DFT results

r2SCAN run on amorphous Zn68In32 oxide (remark: a learned potential made the glass) finished: static dielectric constant = 13.8
r2SCAN+rVV10 run on amorphous 37.9Ta₂O₅–62.1TiO₂ (mol%) (remark: a learned potential made the glass) finished: density = 6.311 g/cm³, Young's modulus = 101 GPa, mean coordination of the cations = 5.69, mean bond length = 1.950 Å, formation energy = -3.13 eV/atom
r2SCAN with HSE06's shift run on amorphous P15As5Se80 (remark: a learned potential made the glass) finished: refractive index at 1550 nm = 2.695
r2SCAN with HSE06's shift run on amorphous H₄₂B₂₇N₂₃C₈ (density 1.964 g/cm³) (remark: a learned potential made the glass; this method failed a lab check: refractive index) finished: refractive index at 633 nm = 1.977
r2SCAN+rVV10 run on amorphous Si₀.₆₃B₀.₂₃Al₀.₁₄O₀.₆₀₇N₀.₈₀₅ (remark: a learned potential made the glass) finished: density = 2.630 g/cm³, Young's modulus = 150 GPa, mean coordination of the cations = 3.76, mean bond length = 1.673 Å, formation energy = -1.75 eV/atom
r2SCAN with HSE06's shift run on amorphous Ge₂₀Sb₅S₄₆Te₂₉ (remark: a learned potential made the glass; this method failed a lab check: Tauc gap, between like materials) finished: calculated Tauc gap = 1.10 eV
r2SCAN run on amorphous Si₀.₉₁Al₀.₀₉O₀.₄₃₄N₁.₀₁₄ (remark: a learned potential made the glass) finished: static dielectric constant = 7.67
r2SCAN with HSE06's shift run on amorphous 44.6Ta₂O₅–26.8Bi₂O₃–21.4TiO₂–7.1Nb₂O₅ (mol%) (remark: a learned potential made the glass) finished: calculated Tauc gap = 4.13 eV, refractive index at 633 nm = 2.241
r2SCAN with HSE06's shift run on amorphous Sb₄₀Se₄₅Te₁₀S₅ (remark: a learned potential made the glass) finished: refractive index at 1550 nm = 3.518
r2SCAN+rVV10 run on amorphous Ta82Zr18 oxide (remark: a learned potential made the glass) finished: density = 7.281 g/cm³, Young's modulus = 98.3 GPa, mean coordination of the cations = 5.78, mean bond length = 1.990 Å, formation energy = -3.12 eV/atom
r2SCAN with HSE06's shift run on amorphous Ge31Se69 (remark: a learned potential made the glass) finished: refractive index at 1550 nm = 2.465
r2SCAN with HSE06's shift run on amorphous Sb₄₃Ag₇Se₅₀ (remark: a learned potential made the glass; this method failed a lab check: Tauc gap, between like materials) finished: calculated Tauc gap = 0.893 eV